r2SCAN predicts that B_{i} migration in Ti5Si3 (pentatitanium trisilicide) (P63/mcm) (remark: not checked against measurements) has a classical migration barrier in the [001] direction (no zero-point correction) of 2.85 eV and a [001] migration barrier ΔE_mig including zero-point vibrational energy (ZPVE) of 2.83 eV.
r²SCAN+rVV10 on rescaled r²SCAN geometries gives B migration by the interstitial mechanism in TiSi2 (Cmcm) (on the way B takes a site of Si and pushes that atom out) (remark: not checked against measurements; one hop wasn't confirmed by a DFT saddle, so a barrier may be higher; reaching this path from the most stable site may cost more) a classical migration barrier in the [001] direction (no zero-point correction) of 1.36 eV and a diffusion barrier along [001] with r2SCAN zero-point correction of 1.32 eV.